formula & space group & method & electronic permittivity by r2SCAN \\
\hline
cubic Cu$_{6}$GeMoS$_{8}$ & F$\bar{4}$3m & DFT (r2SCAN) & 17.92 \\